Computed values

HSE06 ΔSCF on r²SCAN+rVV10 geometries gives a C atom (in C12H33HfN4; bonded to 2 H, N and C; C-N 1.45 Å, C-C 1.53 Å; one of 3 alike) of reacted Hf(NEtMe)4 (turned into C12H33HfN4 (with H from the slab, on O)) on SiO2(0001) (α-quartz, 9.7 geminal silanols/nm²) (at a coverage of 0.70/nm²) (remark: not checked against measurements; other products may be lower) a ΔBE(C 1s) vs. gas-phase TEMAHf (reference C bonded to 2 H, N and C) of -0.19 eV.
HSE06-D3(BJ)//r²SCAN+rVV10 gives the reaction AlCl3(NH3)* + NH3(g) → AlCl3(NH3)2* at a top Al atom (originally bonded to 3 O) on unmodified α-Al2O3(0001) surface (1.37 nm² supercell) (remark: not checked against measurements; a state may be metastable) a ligand uptake energy (negative = exothermic) of -1.29 eV.
r2SCAN meta-GGA gives vacancy-assisted Ge migration in TiAl3 (space group I4/mmm) (substitutional on the Al site, paired with V_Al) (remark: not checked against measurements) a solute–vacancy binding enthalpy at 0 K (positive when the pair is bound) of 0.15 eV.
r2SCAN meta-GGA gives a free-standing 1.17 nm thick (001) film of MoSi2 (space group I4/mmm) (9-atomic-layer slab, both surfaces Si-terminated, unrelaxed spacing of 1.29 Å to the subsurface Mo layer, ordered F adlayer (9.7 atoms/nm²) on the top surface, T = 300 K, transport along [110]) (remark: not checked against measurements) a ballistic conductance per unit width of 5.18 G₀/nm, a ballistic conductance per unit cross-sectional area of 0.342 ×10¹⁵ S/m², a bulk-normalized ballistic conductance per area of 3.04, a fraction of bulk conductivity at the same constant scattering time of 2.45 and a G_bal/G_bal,clean along the same crystal direction of 1.50.